DFT results

Formula & Space group & System & Functional & Frequency below which heat is carried in 100 nm grains (50%) [cm-1] & Frequency below which heat is carried in 100 nm grains (90%) [cm-1] \\
\hline
Sm₃MnGaS₇ & P6₃ & T/K = 300 & r2SCAN & 41 & 105 \\
TlCuPO4 & C2/c & at 300 K & r2SCAN & 81 & 325 \\